Calculated properties

Task: estimate the LDA result for Mg3Cu4Sn [I4/mmm].
Answer: E_f -0.02 eV atom⁻¹